First-principles data

Calculations on an O atom (neighbours Zn at 1.81 Å (which has 3 O), Ga at 1.84 Å (4 O), In at 2.07 Å (4 O); 2.31 Å from the defect) at an O vacancy (charge +2; the missing O was bonded to 2 In and 2 Zn; nearest metals In at 2.4 Å, Zn at 2.4 Å, Zn at 2.5 Å, In at 2.7 Å and Ga at 3.4 Å) in underdense amorphous InGaZnO4 of density 5.24 g/cm³ with LAK on r²SCAN geometries (remark: such values missed their lab check; a learned potential made the glass) yield a nuclear quadrupole coupling constant C_Q of ¹⁷O of 5.73 MHz and an asymmetry parameter of the nuclear quadrupole interaction of 0.14.